Calculated properties

| Compound | Symmetry | Case | Theory | Result |
|---|---|---|---|---|
| trigonal MgAl₁₁N₈As₄ | P3m1, #156 | far pair | r2SCAN+D3(BJ)-ATM | density of states within about 0.4 eV of the Fermi level 0.069 states/eV per atom; interaction energy of the pair (negative for attraction) -0.051 eV |
| hexagonal W₂Ru₃Co₃ | P6̄m2, #187 | V_Co× center, 24-atom cell | GGA-PBEsol | density of states within about 0.4 eV of the Fermi level 0.997 states/eV per atom |
| monoclinic V₁₀Mo | C2/m, #12 | - | r2SCAN+D3(BJ)-ATM | density of states within about 0.4 eV of the Fermi level 1.425 states/eV per atom |
| orthorhombic Sr₄Pt₂Cd₆Al₅Ga₃ | Fmm2, #42 | - | r2SCAN+SOC | density of states within about 0.4 eV of the Fermi level 0.405 states/eV per atom |
| rhombohedral V₂Ta₃Nb₂C₇ | R3m, #160 | O_C center (site 3 of 7), 14.3% O | HSE | density of states within about 0.4 eV of the Fermi level 0.367 states/eV per atom |
| YFeGe | I4/mmm | Zn substituting for Ge, 1 in 10 | GGA-PBEsol | density of states within about 0.4 eV of the Fermi level 0.760 states/eV per atom; spin polarisation near the Fermi level -24.87 %; net spin moment of the cell 3.295 μB; largest spin moment on one atom 0.568 μB |
| La6AlBi | P4/mmm | - | DFT-LDA | density of states within about 0.4 eV of the Fermi level 1.132 states/eV per atom |
| tetragonal Y₂HfP₃ | I4/mmm, #139 | Hf_Y× center, 30-atom cell | MS-PBEl | density of states within about 0.4 eV of the Fermi level 0.280 states/eV per atom |
| TiW3 | Fm-3m | neutral Ti-on-W antisite (next to 8 W), 32-atom cell | SCAN+rVV10 | density of states within about 0.4 eV of the Fermi level 0.891 states/eV per atom |
| triclinic ScCu₂Zn₁₀ | P1̄, #2 | - | HSE | density of states within about 0.4 eV of the Fermi level 0.292 states/eV per atom |
| tetragonal FeNiAu₂ | P4mm, #99 | - | HISS | density of states within about 0.4 eV of the Fermi level 0.289 states/eV per atom; spin polarisation near the Fermi level -24.38 %; largest spin moment on one atom 3.516 μB |
| cubic MgYCu₂ | Fm3̄m, #225 | Pd_Cu center, 3.12% Pd | HSE | density of states within about 0.4 eV of the Fermi level 0.570 states/eV per atom |
| fluorite-type PtSn₂ | - | - | HISS | density of states within about 0.4 eV of the Fermi level 0.266 states/eV per atom |
| Sr2PdCu4Sb3 | P-4m2 | neutral Pd-on-Cu antisite (site 2 of 3), 30-atom cell | HSE12 | density of states within about 0.4 eV of the Fermi level 0.244 states/eV per atom |
| hexagonal Nb₂CuAl₃ | P6₃/mmc, #194 | - | GGA-PBEsol | density of states within about 0.4 eV of the Fermi level 0.368 states/eV per atom |
| Sn2CdTe3 | Fmmm | - | HSE | density of states within about 0.4 eV of the Fermi level 0.145 states/eV per atom |